r²SCAN predicts that SrCa3O4 in Pm-3m has a specific isochoric heat capacity cv at T = 298 K of 0.632 J/(g K).
r2SCAN+rVV10 gives BeRbI3 in C2/m a specific isochoric heat capacity cv at T = 298 K of 0.245 J/(g K).
r²SCAN gives Zn2MgS3 in Cmc21 a specific isochoric heat capacity cv at T = 298 K of 0.532 J/(g K).
r2SCAN+rVV10 gives Ga2CuAsTe2 in I-4m2 a specific isochoric heat capacity cv at T = 298 K of 0.267 J/(g K).
r2SCAN+U predicts that TiAlFeO5 in Cmc21 has a specific isochoric heat capacity cv at T = 298 K of 0.677 J/(g K).
r²SCAN predicts that RbZnH2Se2O6Br in P2/c has a specific isochoric heat capacity cv at T = 298 K of 0.475 J/(g K).
r²SCAN predicts that K2CO3 in P21/c has a specific isochoric heat capacity cv at T = 298 K of 0.776 J/(g K).
r2SCAN+rVV10 gives BiAlCdTe in R3m a specific isochoric heat capacity cv at T = 298 K of 0.199 J/(g K).
r2SCAN+U gives CrMn5O8 in C2/m a specific isochoric heat capacity cv at T = 298 K of 0.587 J/(g K).
r2SCAN+U gives CrBaP2O7 in P-1 a specific isochoric heat capacity cv at T = 298 K of 0.504 J/(g K).
r2SCAN+rVV10 gives Ca2SrBaSb2O in I4mm a specific isochoric heat capacity cv at T = 298 K of 0.293 J/(g K).
r2SCAN+rVV10 gives Ca4SrSe5 in C2/m a specific isochoric heat capacity cv at T = 298 K of 0.371 J/(g K).